Crystal; Space group; Case; Functional; Remark; Result
CdI2-type hafnium disulfide; -; interstitial titanium; r2SCAN+rVV10 with HSE06 band edges; "a lower state may be missing; a further charge may be stable"; minimum stable charge q_min 0.00 e
wurtzite AlN; P63mc; Ga on Al's site next to Ti on Al's site, charge 0, spin 1/2, about C1 symmetry, nucleus: Al with 4 N at 1.87 to 1.90 Å, 3.15 Å from the atom with the most spin; PBEsol on HSE06 geometries; the isotropic part lacks core polarization; "isotropic ²⁷Al HFCC 16.0 MHz; ²⁷Al dipolar hyperfine coupling b (A∥ = a_iso + 2b) 1.25 MHz"
amorphous-phase InGaZnO4; -; reaction In-O + NH3 → In-NH2 + H-O of one molecule with one In-O bond, one typical bond of length 2.13 Å, attacked In linked to 5 O, leaving O linked to 1 Ga, 2 Zn and 1 In making 110°, 114° and 116° with the bond; r2SCAN+rVV10; "not checked against measurements; a learned potential made the glass; other bonds change too; the search is unsure in glasses with a metal"; energy of the pre-reaction complex relative to the gas-phase molecule and the bare glass -0.12 eV
a single Bi adatom on bare TiC(100); -; -; r2SCAN+rVV10; this method missed its lab check on metal adatoms; adsorption energy referenced to the isolated gas-phase atom (negative if bound) -2.273 eV